Simulation summary

Crystal; Symmetry; Case; Functional; Result
L10 IrNb; -; Cr atom occupying a Nb lattice site (Cr_Nb), 1 out of 16; r²SCAN-L; density of states within about 0.4 eV of the Fermi level 0.774 states/eV per atom
(100) PtCaH₄ surface; Immm, No. 71; 9.6 Å slab; DFT-LDA; theoretical band gap 1.26 eV
ordered GeSe₀.₅Te₀.₅; Pmc2₁, No. 26; atomically thin sheet, number of layers: 1; MS2; electron affinity 3.43 eV
BaH2SiP4O14; P-1; N substituting for O (site 5 of 7), 3.57% N; PBEsol+SOC; "net spin moment of the cell 1 μB; largest spin moment on one atom 0.555 μB; largest orbital moment on one atom, in size 0.000 μB"